Simulation summary

- the reaction AlCl3* → AlCl2* + Cl* on Rh(211): RPBE//rev-vdW-DF2 (remark: it probably has a faster way to split) forward barrier Ea,fwd, referenced to the adsorbed reactant 0.03 eV, Ea,app (from the gas-phase reactant) -1.62 eV
- initially bare TiN(100), then modified (added Cl: 2.8 per nm²), recoil ejection of Cl from the surface, kick along the outward normal to the Cl atom, which has 1 Cl-Ti bond to the surface and is outermost, 0.71 nm² cell at 0 K, one trajectory after a recoil of 4.378 eV: r2SCAN molecular dynamics (remark: the fragment may still share charge with the slab where its flight was stopped) local magnetic moment in the atomic spheres of the Cl at 10.63 fs 0.00 μ_B, local magnetic moment in the atomic spheres of the Cl at 23.5 fs 0.00 μ_B, local magnetic moment in the atomic spheres of the Cl at 38.79 fs 0.00 μ_B, local magnetic moment in the atomic spheres of the Cl at 55.63 fs 0.00 μ_B, local magnetic moment in the atomic spheres of the Cl at 72.47 fs 0.00 μ_B
- Zn(acac)2 adsorbed on α-cristobalite SiO2(101) with 4.9 single silanols per nm², undissociated, 0.61 molecules/nm²: r2SCAN+rVV10 surface deformation energy 0.22 eV, adsorbate deformation energy 0.06 eV, interaction energy of the strained adsorbate and surface in the distortion/interaction analysis -1.58 eV, change in nonlocal dispersion energy on adsorption -0.50 eV
- gas-phase reaction Al(C2H5)I2 → AlHI2 + C2H4: r2SCAN+rVV10//PBE0-D3(BJ) (remark: the same calculation in ωB97M-V missed its lab check) ΔHr(T = 298 K) 140.0 kJ/mol
- monoclinic ZrO2 in P2_1/c, complex formed by a Sr substitutional on Zr and H at an interstitial site (Sr_Zr–H_i), charge state -1, C1 symmetry: HSE06 at r2SCAN's lattice (remark: the structure may be metastable in r2SCAN) H–O bond length at the defect 0.974 Å, H...O separation between the hydrogen of the defect and the closest acceptor it points towards 1.826 Å
- wurtzite GaN, complex formed by an As substitutional on N and a F substitutional on N (As_N–F_N), charge +2, atom: As with 4 Ga at 2.23 to 2.28 Å, part of the defect: r2SCAN ΔSCF (remark: such values missed their lab check) As 3d core-level binding energy shift relative to substitutional As on the Ga site in charge state +2 -4.11 eV, As 3d BE shift due to initial-state effects, relative to the As-on-Ga defect at q = +2 -4.17 eV, final-state screening term in ΔEB(As 3d) relative to As_Ga(q = +2) 0.06 eV
- CuAl2 in I4/mcm, Na on Cu's site: PBEsol on r2SCAN geometries (remark: not checked against measurements) defect formation energy of dissolved Na, chemical potentials fixed by bulk Na and bulk Cu 3.03 eV
- YRh2Si in P63/mmc, r2SCAN structure: r2SCAN+SOC ballistic-limit conductance per cross-sectional area, current crossing the (0001) plane 0.447 ×10¹⁵ S/m², ballistic-limit conductance per cross-sectional area, current crossing the (10-10) plane 0.152 ×10¹⁵ S/m², ballistic-limit conductance per cross-sectional area, current crossing the (11-20) plane 0.153 ×10¹⁵ S/m², ballistic-limit conductance per cross-sectional area, current crossing the (10-11) plane 0.204 ×10¹⁵ S/m²